Within r²SCAN+rVV10 + harmonic transition-state theory on rescaled r²SCAN geometries and vibrations, B migration by the interstitial mechanism in CoSi2 (Fm-3m) (at rest B takes a site of Co and pushes that atom out, under 1 bar each of B2H6 and H2, as if the solution stayed dilute and no compound formed) (remark: not checked against measurements; the lowest interstitial has a host atom off its site, which may take a high barrier to reach; in the undisturbed crystal it would dissolve less, bind to vacancies much more strongly and perhaps move faster; reaching this path from the most stable site may cost more; beyond the dilute limit, so only a formal value) is found to have a log₁₀[Φ/(atoms m⁻¹ s⁻¹)] at 100 °C of -13.1, a log₁₀[Φ/(atoms m⁻¹ s⁻¹)] at 400 °C of 5.5 and a log₁₀[Φ/(atoms m⁻¹ s⁻¹)] at 800 °C of 14.2. Within PBEsol + harmonic transition-state theory on rescaled r²SCAN geometries and vibrations, Clᵢ diffusion in hexagonal niobium mononitride (P-6m2) (at rest Cl takes a site of N and pushes that atom out, in the fastest direction, along [001], under 1 bar each of HCl and H2, as if the solution stayed dilute and no compound formed) (remark: not checked against measurements; the small cell strains the interstitial, raising its energy; the small cell strains the saddle, raising its energy; a lower path may have been missed; reaching this path from the most stable site may cost more) is found to have a log₁₀[Φ/(atoms m⁻¹ s⁻¹)] at 100 °C of -145.5, a log₁₀[Φ/(atoms m⁻¹ s⁻¹)] at 400 °C of -73.0 and a log₁₀[Φ/(atoms m⁻¹ s⁻¹)] at 800 °C of -39.3. F migration by the interstitial mechanism in MoN (Pnma) (in the fastest direction, along [010], under 1 bar each of HF and H2, as if the solution stayed dilute and no compound formed) was studied in PBEsol + harmonic transition-state theory on rescaled r²SCAN geometries and vibrations (remark: not checked against measurements; the defect's cell may have distorted, which slightly raises its energy; the small cell strains the saddle, raising its energy), where its log₁₀[Φ/(atoms m⁻¹ s⁻¹)] at 100 °C equals -75.2, its log₁₀[Φ/(atoms m⁻¹ s⁻¹)] at 400 °C equals -34.1 and its log₁₀[Φ/(atoms m⁻¹ s⁻¹)] at 800 °C equals -14.9. Within r²SCAN+rVV10 + harmonic transition-state theory on rescaled r²SCAN geometries and vibrations, Pᵢ diffusion in hexagonal titanium (P6₃/mmc) (in the fastest direction, within the (001) plane, under 1 bar each of PH3 and H2, as if the solution stayed dilute and no compound formed) (remark: not checked against measurements; reaching this path from the most stable site may cost more; beyond the dilute limit, so only a formal value) is found to have a log₁₀[Φ/(atoms m⁻¹ s⁻¹)] at 100 °C of 32.0, a log₁₀[Φ/(atoms m⁻¹ s⁻¹)] at 400 °C of 28.3 and a log₁₀[Φ/(atoms m⁻¹ s⁻¹)] at 800 °C of 26.8. Heᵢ diffusion in hexagonal tantalum mononitride (P-62m) (in the fastest direction, along [001], under 1 bar of He, as if the solution stayed dilute and no compound formed) was studied in r²SCAN + harmonic transition-state theory (remark: not checked against measurements), where its log₁₀[Φ/(atoms m⁻¹ s⁻¹)] at 100 °C equals -54.2, its log₁₀[Φ/(atoms m⁻¹ s⁻¹)] at 400 °C equals -23.0 and its log₁₀[Φ/(atoms m⁻¹ s⁻¹)] at 800 °C equals -8.6. P migration by the interstitial mechanism in ZrSi2 (Cmcm) (at rest P takes a site of Si and pushes that atom out, in the fastest direction, along [100], under 1 bar of P2, as if the solution stayed dilute and no compound formed) was studied in PBEsol + harmonic transition-state theory on rescaled r²SCAN geometries and vibrations (remark: not checked against measurements; one saddle of the network is mostly a move of host atoms, with an assumed prefactor; a lower path may have been missed), where its log₁₀[Φ/(atoms m⁻¹ s⁻¹)] at 100 °C equals -19.9, its log₁₀[Φ/(atoms m⁻¹ s⁻¹)] at 400 °C equals -3.2 and its log₁₀[Φ/(atoms m⁻¹ s⁻¹)] at 800 °C equals 4.6. Brᵢ diffusion in tetragonal titanium trialuminide (I4/mmm) (at rest Br takes a site of Al and pushes that atom out, in the fastest direction, within the (001) plane, under 1 bar each of HBr and H2, as if the solution stayed dilute and no compound formed) was studied in r²SCAN+rVV10 + harmonic transition-state theory on rescaled r²SCAN geometries and vibrations (remark: not checked against measurements; one saddle of the network is mostly a move of host atoms, with an assumed prefactor), where its log₁₀[Φ/(atoms m⁻¹ s⁻¹)] at 100 °C equals -67.1, its log₁₀[Φ/(atoms m⁻¹ s⁻¹)] at 400 °C equals -29.8 and its log₁₀[Φ/(atoms m⁻¹ s⁻¹)] at 800 °C equals -12.3. Brᵢ diffusion in cubic tantalum monocarbide (Fm-3m) (at rest Br takes a site of C and pushes that atom out, under 1 bar of Br2, as if the solution stayed dilute and no compound formed) was studied in r²SCAN + harmonic transition-state theory (remark: not checked against measurements; the small cell strains the interstitial, raising its energy; the small cell strains the saddle, raising its energy; a lower path may have been missed), where its log₁₀[Φ/(atoms m⁻¹ s⁻¹)] at 100 °C equals -186.6, its log₁₀[Φ/(atoms m⁻¹ s⁻¹)] at 400 °C equals -95.8 and its log₁₀[Φ/(atoms m⁻¹ s⁻¹)] at 800 °C equals -53.7. Within RPBE + harmonic transition-state theory on rescaled r²SCAN geometries and vibrations, Pᵢ diffusion in cubic platinum (Fm-3m) (under 1 bar of P2, as if the solution stayed dilute and no compound formed) (remark: not checked against measurements; run without spin, though r2SCAN would give the crystal moments; the small cell strains the saddle, raising its energy) is found to have a log₁₀[Φ/(atoms m⁻¹ s⁻¹)] at 100 °C of 6.4, a log₁₀[Φ/(atoms m⁻¹ s⁻¹)] at 400 °C of 11.4 and a log₁₀[Φ/(atoms m⁻¹ s⁻¹)] at 800 °C of 13.8. Within r²SCAN+rVV10 + harmonic transition-state theory on rescaled r²SCAN geometries and vibrations, Pᵢ diffusion in tetragonal dititanium nitride (P4₂/mnm) (at rest P takes a site of N and pushes that atom out, in the fastest direction, along [001], under 1 bar of P2, as if the solution stayed dilute and no compound formed) (remark: not checked against measurements; the lowest interstitial has a host atom off its site, which may take a high barrier to reach; in the undisturbed crystal it would dissolve less, bind to vacancies more strongly and perhaps move faster; one saddle of the network is mostly a move of host atoms, with an assumed prefactor; a lower path may have been missed; reaching this path from the most stable site may cost more; beyond the dilute limit, so only a formal value) is found to have a log₁₀[Φ/(atoms m⁻¹ s⁻¹)] at 100 °C of 14.0 and a log₁₀[Φ/(atoms m⁻¹ s⁻¹)] at 400 °C of 15.1. Within RPBE + harmonic transition-state theory on rescaled r²SCAN geometries and vibrations, Clᵢ diffusion in hexagonal tantalum aluminum carbide (Ta₂AlC) (P6₃/mmc) (in the fastest direction, within the (001) plane, under 1 bar of Cl2, as if the solution stayed dilute and no compound formed) (remark: not checked against measurements) is found to have a log₁₀[Φ/(atoms m⁻¹ s⁻¹)] at 100 °C of -46.4, a log₁₀[Φ/(atoms m⁻¹ s⁻¹)] at 400 °C of -17.8 and a log₁₀[Φ/(atoms m⁻¹ s⁻¹)] at 800 °C of -4.5.